Ir1 Sb1 Te1 (space group P2$_1$3) by HSE06 hybrid DFT → calculated smallest direct gap 1.61 eV, calculated band-gap energy (incl. SOC) 1.22 eV
Au1 Ca2 N1 (space group Cmcm) by HSE06 hybrid DFT → calculated E$_g$ 0.00 eV
cinnabar (HgS) (space group P3221), interstitial P by r2SCAN+rVV10, against HSE06's band edges → depth of the donor charge transition level from the CBM 1.20 eV, acceptor CTL w.r.t. VBM 1.14 eV, ionisation energy of the defect's deepest level with respect to the closer band edge 1.07 eV
Fe3 Hf2 Si1 (space group P6$_3$/mmc), (0001) surface by r2SCAN meta-GGA → surface formation energy 2.61 J/m^2
Cd3 S1 Se2 (space group Cc), neutral selenium vacancy (VSe) by r2SCAN+rVV10 → change in net spin moment caused by a single vacancy 0.00 μ_B
CdC$_4$N$_2$H$_{10}$Cl$_4$F$_6$ (space group C2/c) by r2SCAN+rVV10 → volumetric mass density 2.34 g/cm³, decomposition energy (negative if stable) 91 meV/atom, atomisation energy per atom 3.81 eV atom⁻¹
Cu4 Ge4 Sc1 Y2 (space group Immm) by r2SCAN meta-GGA → magnetization M 0.00 μ_B/atom
Al5 Ir1 Sc1 (space group P4/mmm), (113) surface by r2SCAN meta-GGA → surface formation energy 1.63 J/m^2
Ga1 O1 Zr3 (space group Cmcm) by r2SCAN+rVV10 → shear modulus μ 80 GPa, elastic modulus 204 GPa
Co2 Fe1 (space group P$\bar{3}$m1) by r2SCAN meta-GGA → shear modulus μ 116 GPa, elastic modulus 293 GPa
Ag1 As2 La1 Zn1 (space group P3m1) by r2SCAN+rVV10 → volumetric mass density 6.82 g/cm³, decomposition energy (negative if stable) 29 meV/atom, atomisation energy per atom 3.85 eV atom⁻¹
Bi1 La2 Pt2 (space group P4/mbm) by r2SCAN meta-GGA → K$_0$ 87 GPa